Calculated properties

Calculations on a 2D form of PdP<sub>2</sub>S<sub>6</sub> (space group C2, no. 5) (1 layer) with v2-sregTM yield an ionization energy of 6.29 eV.

With DFT (r2SCAN), we obtain for the (11-20) surface of 2H-YCuO2 (space group P63/mmc) (7.0 Å film) an electron affinity of 1.67 eV.

With PET-MAD-S 1.6 (machine-learned potential), we obtain for CsSnFBr<sub>2</sub> (space group P2<sub>1</sub>/m, no. 11) a shear modulus (Hill average) of 7.59 GPa, a Young's modulus (Hill average) of 19.59 GPa, a Poisson's ratio (Hill average) of 0.290, a longitudinal speed of sound in a polycrystal of 2.385 km/s, a transverse speed of sound in a polycrystal of 1.297 km/s and an elastic Debye temperature of 136.2 K.

With DFT (r2SCAN), we obtain for the Sb<sub>Se</sub> defect (4-fold site) in CsYZnSe<sub>3</sub> (space group Cmcm, no. 63) (1 in 18) a substitution energy of 3.15 eV.

With DFT (r2SCAN), we obtain for F substituting for N in Ba2RuZnN (space group P4/mmm) (1 in 6) a density of states within about 0.4 eV of the Fermi level of 0.523 states/eV per atom.

Calculations on the (1 0 0) surface of Ba<sub>2</sub>CdP<sub>2</sub> (space group Cmc2<sub>1</sub>, no. 36) (6.7 Å film) with DFT (r2SCAN) yield a calculated band gap of 1.06 eV.

With DFT (r2SCAN), we obtain for the (0 1 0) surface of La<sub>3</sub>RuTe (space group C2/m, no. 12) (4.3 Å film) a surface energy of 0.69 J/m2.

Calculations on Pd<sub>2</sub>Ni (space group C2/m, no. 12) with TASK yield a net moment of 0.50 μB/atom.

With DFT (r2SCAN), we obtain for Ta substituting for Mo in NbMoSi2C4 (space group P3m1) (1 in 4) a density of states within about 0.4 eV of the Fermi level of 0.382 states/eV per atom.

With DFT (PBEsol), we obtain for a (100) film of FeCo2Pt (about 7 Å thick, with Mn for the outermost Fe) a mean distance to the nearest neighbour of 2.462 Å, a height between the outermost atoms of 5.572 Å and a distance from a replaced site to the nearest atom of the rest of the film of 2.570 Å.

Calculations on the neutral Hg<sub>i</sub> defect in ordered Cd<sub>0.2</sub>Hg<sub>0.6</sub>Zn<sub>0.2</sub>S (space group Cm, no. 8) (30-atom cell, from the pure elements) with hybrid DFT (HSE06) (remark: doubtful: it includes the strain energy of another functional's geometry) yield a defect formation energy of 1.93 eV.

Calculations on the (1 0 0) surface of Ga<sub>2</sub>AlN<sub>2</sub>As (space group Imm2, no. 44) (5.1 Å film) with hybrid DFT (HSE06) yield a density of states within about 0.2 eV of the Fermi level of 0.073 states/eV per atom.

With DFT (PBEsol), we obtain for the neutral V<sub>Sn</sub> defect (site 5 of 5) in ordered Sn<sub>0.3125</sub>Ge<sub>0.5625</sub>Si<sub>0.125</sub> (space group Cm, no. 8) (48-atom cell) (remark: doubtful: it relaxed to a cell whose proportions differ from the given one's by over 8%) a density of states within about 0.4 eV of the Fermi level of 0.194 states/eV per atom.

Calculations on the (0 0 1) surface of FeCo<sub>4</sub>Ni<sub>4</sub> (space group I4/mmm, no. 139) (5.2 Å film) with EAM (force field) yield a surface energy of 1.94 J/m2.

Calculations on the neutral V<sub>Ta</sub> defect in TaMo<sub>4</sub> (space group I4/mmm, no. 139) (25-atom cell) with SOGGA yield a density of states within about 0.4 eV of the Fermi level of 0.666 states/eV per atom.

With DFT-LDA, we obtain for La<sub>2</sub>CoAg (space group P2<sub>1</sub>/m, no. 11) a density of states within about 0.2 eV of the Fermi level of 0.708 states/eV per atom.

With DFT (PBEsol), we obtain for Ni4Fe4CoPd5 (space group Pm) a density of states within about 0.4 eV of the Fermi level of 1.185 states/eV per atom, a spin polarisation near the Fermi level of -53.94 %, a largest spin moment on one atom of 2.804 μB and an energy of mixing from Ni2Fe2Co3 and Ni2Fe2Pd3 in the R3m structure of 19.91 meV/atom.

Calculations on the (1 1 0) surface of NaBaHgBi (space group F-43m, no. 216) (14.1 Å film) with hybrid DFT (HSE06) yield a calculated band gap of 0.71 eV.

With MACE-MPA-0 (machine-learned potential), we obtain for Ru2Ni3Cu2 (space group R3m) a lowest optical phonon at the zone centre (negative if imaginary) of 57.18 cm⁻¹.

With r2SCAN+D3(BJ), we obtain for a 2D form of PoBiBr (space group P3m1, no. 156) (2 layers) a hole mass (harmonic mean over directions) of 1.018 m_e.

With TM, we obtain for the Pb<sub>Zr</sub> defect in Zr<sub>2</sub>GaN (space group P6<sub>3</sub>/mmc, no. 194) (1 in 16) (remark: doubtful: it includes the strain energy of another functional's geometry) a substitution energy of 3.75 eV.

Calculations on the Ge<sub>Si</sub> defect (site 3 of 3) in Ti<sub>3</sub>MoSi<sub>4</sub> (space group Cmc2<sub>1</sub>, no. 36) (12.5% Ge) with DFT (PBEsol) yield a density of states within about 0.4 eV of the Fermi level of 0.588 states/eV per atom.

With HISS, we obtain for a (001) surface slab of Co<sub>2</sub>PtNi<sub>2</sub> (about 8 Å thick ({110} on the underlying tetragonal axes), with Mn for the outermost Co) a calculated band gap of 0.00 eV.

Calculations on TiSnPtS6 (space group Cm) with DFT-LDA (remark: doubtful) yield a mean electron mass of 1.49 m_e.

Calculations on the (1 0 0) surface of YBO<sub>2</sub>Se (space group Cmc2<sub>1</sub>, no. 36) (11.2 Å film) with DFT-LDA (remark: doubtful: it includes the strain energy of another functional's geometry) yield a surface energy of 0.50 J/m2.

Calculations on Hf<sub>2</sub>ZrC<sub>2</sub> (space group R-3m, no. 166) with rev-vdW-DF2 yield a density of states within about 0.4 eV of the Fermi level of 0.471 states/eV per atom.

With HLE16, we obtain for the (1 0 0) surface of HfSi<sub>2</sub>C<sub>3</sub> (space group Imm2, no. 44) (9.6 Å film) an ionization energy of 5.17 eV.

With DFT (PBEsol), we obtain for the P<sub>N</sub> defect (next to 4 Ti and 2 W) in Ti<sub>2</sub>W<sub>2</sub>N<sub>3</sub> (space group I4/mmm, no. 139) (1 in 15) a substitution energy of 4.24 eV.

Calculations on the neutral V<sub>Pd</sub> defect in Zr<sub>6</sub>PdIn (space group Pm-3, no. 200) (32-atom cell, from the pure elements) with DFT (r2SCAN) yield a defect formation energy of 3.95 eV.

With DFT (r2SCAN), we obtain for monoclinic Hg₆SeSTe₄ (space group #8) a density of 7.687 g/cm³, a mean distance to the nearest neighbour of 2.692 Å, a lattice constant a of 7.828 Å, a lattice constant b of 13.62 Å, a lattice constant c of 7.830 Å and a β of the conventional cell of 109.2 °.

With DFT (r2SCAN), we obtain for the (110) surface of MgHgTe2 (space group I-42d) (9.1 Å film) a surface energy of 0.25 J/m2.

Calculations on AuSnAs (space group P3m1, no. 156) with optB88-vdW (remark: doubtful: it includes the strain energy of another functional's geometry) yield an energy of formation of 0.06 eV/atom.